Within r2SCAN, Zr5TiZn3 (P63/mcm) is found to have an EFG V_zz (Ti) of -1.02 ×10²¹ V/m², a η_Q(Ti) of 0.00, a magnitude of the Ti quadrupole coupling constant of 6.07 MHz, a highest NQR transition frequency for Ti of 1.30 MHz, an EFG V_zz (Zn) of 0.93 ×10²¹ V/m² and a η_Q(Zn) of 0.76.
HoTaO4 (P2/c) was studied in r2SCAN, where its shear elastic modulus equals 78.8 GPa, its modulus of elasticity in tension equals 204 GPa, its Poisson's ratio equals 0.29, its density ρ equals 9.39 g cm⁻³, its bulk modulus equals 158 GPa and its universal anisotropy equals 0.34.
Within r2SCAN, NbVCr (Imma) is found to have an E_f of -0.01 eV atom⁻¹.
Within r2SCAN, Zr2Pd3Cu2 (C2/m) is found to have a bulk modulus of 159 GPa.
Within r2SCAN + spin-orbit coupling, TiCoRuZn (P4mm) is found to have a MCA constant of -0.55 MJ/m³ and an E_MCA of -0.18 meV per magnetic atom.
CaZn5 (P6/mmm) was studied in r2SCAN, where its real permittivity ε′ at 633 nm equals -0.28 and its dielectric loss factor ε″ at 633 nm wavelength equals 27.
Within r2SCAN, FeIr3 (Cmmm) is found to have an average Bader charge of Fe of 0.84 e and an average Bader charge of Ir of -0.28 e.
Cr3Sb(PO4)4 (Pm) was studied in r2SCAN+U, where its Cr 3d orbital occupancy per atom equals 4.0, its DOS-weighted average of E − E_VBM over occupied Cr 3d states equals -3.23 eV, its Sb 5s orbital occupancy per atom equals 1.8, its DOS-weighted average of E − E_VBM over occupied Sb 5s states equals -6.03 eV, its Sb 5p orbital occupancy per atom equals 1.2 and its DOS-weighted average of E − E_VBM over occupied Sb 5p states equals -6.03 eV.